Formula  Symmetry  System  Theory  Remark  Result
orthorhombic Ba3Rh  Cmcm  (100) face, 10.6 Å thick  DFT (PBEsol)  -  near-Fermi-level density of states (DOS, window half-width ≈ 0.2 eV) 0.996 states/eV per atom
cubic ordered GeTe0.25Se0.75  Pm-3m  -  SCAN  doubtful: it includes the strain energy of another functional's geometry  ΔH_f -0.12 eV per atom
NaScBi2O6  R3  Te substituting for Bi (site 1 of 2), 25% Te  WC  doubtful  calculated maximum gap around the Fermi energy 1.291 eV; calculated HOMO-LUMO gap 0.052 eV
MoSi2-type Ti2Pd  I4/mmm  La substituting for Ti, 25% La  r2SCAN meta-GGA  -  near-Fermi-level density of states (DOS, window half-width ≈ 0.4 eV) 1.129 states/eV per atom
rhombohedral TaW6  R-3  -  PET-OMat-S (machine-learned potential)  -  G_Hill 121.1 GPa; E_Hill 317.4 GPa; elastic constant C11 437.8 GPa; elastic constant C12 196.3 GPa; elastic constant C13 205.3 GPa; elastic constant C33 422.5 GPa
tetragonal ordered Hf0.5Ti0.5N  I4_1/amd  (001) face, 4.4 Å thick  DFT (PBEsol)  -  γ_surf 1.65 J m⁻²
rhombohedral Ni4Ga3Ge  R3  -  HISS  -  near-Fermi-level density of states (DOS, window half-width ≈ 0.4 eV) 0.191 states/eV per atom
rhombohedral PbSnSe2  R-3m  (11-20) face, 6.4 Å thick  DFT-LDA  doubtful: it includes the strain energy of another functional's geometry  γ_surf 0.61 J m⁻²